DFT results

Q: What does TASK give for a neutral vacancy on the Al sublattice (site 1 of 3) in scandium gallium aluminum nitride ScGa<sub>4</sub>Al<sub>3</sub>N<sub>8</sub> (space group Cm) (supercell size: 32 atoms) (remark: doubtful: the cell, or its vacuum, may be too small for this result)?
A: The calculated widest gap near the Fermi level is 1.904 eV and the calculated gap between filled and empty levels is 1.267 eV.

Task: estimate the HSE06 result for Ga<sub>7</sub>P<sub>4</sub>As<sub>3</sub> (space group Imm2).
Answer: calculated widest gap near the Fermi level 1.965 eV and calculated gap between filled and empty levels 1.965 eV

Task: estimate the HSE06 result for Tl substituting for Al (site 3 of 3) in InGaAl3Sb5 (space group P1) (1 in 9).
Answer: calculated widest gap near the Fermi level 1.062 eV and calculated gap between filled and empty levels 1.062 eV

Task: estimate the r2SCAN result for a Se atom occupying a Te lattice site (site 1 of 2) in Zn<sub>3</sub>CdS<sub>2</sub>Te<sub>2</sub> (space group P3m1) (1 out of 8).
Answer: calculated widest gap near the Fermi level 0.873 eV and calculated gap between filled and empty levels 0.873 eV

Task: estimate the HSE06+D3(BJ) result for an As atom occupying a Se lattice site (site 5 of 5) in Ga<sub>5</sub>In<sub>3</sub>Se<sub>5</sub>S<sub>3</sub> (space group P3m1) (1 out of 15) (remark: doubtful: the cell isn't fully relaxed).
Answer: calculated widest gap near the Fermi level 1.490 eV and calculated gap between filled and empty levels 0.000 eV

Task: estimate the r²SCAN0 result for a neutral vacancy on the H sublattice in ZnRb<sub>2</sub>AsH (space group P2<sub>1</sub>/m) (supercell size: 30 atoms) (remark: doubtful).
Answer: calculated widest gap near the Fermi level 1.699 eV

Task: estimate the HSE06 result for the potassium gold phosphide K<sub>2</sub>AuP (space group Cmcm).
Answer: calculated widest gap near the Fermi level 1.500 eV and calculated gap between filled and empty levels 1.500 eV

Q: What does HSE06 give for a Pb atom occupying a Mg lattice site in MgCN<sub>2</sub> (space group R-3m) (12.5% Pb doping)?
A: The calculated widest gap near the Fermi level is 3.818 eV and the calculated gap between filled and empty levels is 3.818 eV.

Task: estimate the HSE12s result for K2TlSbCl6 (space group R3).
Answer: calculated widest gap near the Fermi level 3.304 eV and calculated gap between filled and empty levels 3.304 eV

Q: What does DD-RSH-CAM give for AgZn2AlO4 (space group I-42m)?
A: The calculated widest gap near the Fermi level is 3.348 eV and the calculated gap between filled and empty levels is 3.348 eV.

Task: estimate the DSH result for tolovkite (IrSbS) (space group P2<sub>1</sub>3).
Answer: calculated widest gap near the Fermi level 2.191 eV and calculated gap between filled and empty levels 2.191 eV

Task: estimate the HISS result for WO3 (space group P212121).
Answer: calculated widest gap near the Fermi level 3.650 eV and calculated gap between filled and empty levels 3.650 eV
Measurements on WO3 (monoclinic, P21/c) find a band gap of 2.8 eV.

Q: What does DD-r²SCANH give for Be2Zn3S3Se2 (space group R3m)?
A: The calculated widest gap near the Fermi level is 3.755 eV and the calculated gap between filled and empty levels is 3.755 eV.

Q: What does BLYP give for a neutral vacancy on the Se sublattice in Zn<sub>2</sub>CdS<sub>2</sub>Se (space group P6<sub>3</sub>mc) (supercell size: 48 atoms)?
A: The calculated widest gap near the Fermi level is 1.432 eV and the calculated gap between filled and empty levels is 1.432 eV.

Task: estimate the GW (G0W0 from r²SCAN) result for rock-salt GaN (space group Fm-3m).
Answer: calculated widest gap near the Fermi level 1.792 eV and calculated gap between filled and empty levels 1.792 eV
In experiments on GaN (wurtzite, P63mc), the band gap is 3.42 eV (300 K).

Task: estimate the MS-PBEl result for a H atom occupying an O lattice site (site 2 of 3) in WBa<sub>2</sub>O<sub>3</sub>F<sub>4</sub> (space group Cc) (1 out of 12).
Answer: calculated widest gap near the Fermi level 3.034 eV and calculated gap between filled and empty levels 1.013 eV